Calculated properties

Task: estimate the optPBE-vdW result for Nb3Co2Rh (Cm) (at 6 GPa).
Answer: DOS within ~0.4 eV of EF 1.097 states/eV per atom

Q: What does rev-vdW-DF2 give for magnesium yttrium telluride (MgY2Te4) (#166) (in the MgBi2Te4 lattice)?
A: The compression modulus is 28 GPa.

Task: estimate the r²SCAN result for NbMn2Ga intermetallic (#225) (in the MoMn2Ga lattice).
Answer: compression modulus 124 GPa

Task: estimate the GFN1-xTB (tight binding) result for HfTi3O8 (Immm) (-0.8% uniaxial strain along [100]).
Answer: harmonic mean of the directional hole effective masses 0.807 m0, strain energy 0.561 meV atom⁻¹ and uniaxial tensile stress (negative in compression) -2.300 GPa

Q: What does r²SCAN+rVV10+SOC give for La2AgAuGa4 (Amm2)?
A: The ΔHf is -0.65 eV/atom.

Q: What does PBEsol+SOC give for tetragonal CrB (#141) (at 10 GPa)?
A: The DOS within ~0.2 eV of EF is 0.504 states/eV per atom.

Q: What does SevenNet-0 (machine-learned potential) give for chromium cobalt germanide (Cr2CoGe) (#216)?
A: The ΔHf is -0.12 eV/atom.

Task: estimate the GGA-PBEsol result for YMn2Co2 intermetallic (#139) (ε_biax = -0.5% in the (110) plane) (remark: doubtful).
Answer: total magnetic moment per atom 0.00 μB/atom